DFT results

WTi2VC4(11-20) [R3m, no. 160], 7.5 Å thick film by SOGGA => theoretical bandgap energy 0.00 eV
Sr2Pd3ZnAl4 [P-4m2, no. 115] by BEEF-vdW => theoretical bandgap energy 0.00 eV
BaSrIr2 [Pmc21, no. 26] by optB88-vdW => theoretical bandgap energy 0.00 eV
tetragonal TlS [I4/mcm, no. 140] by HSE06 => theoretical bandgap energy 1.31 eV [observed: band gap 0.9 eV]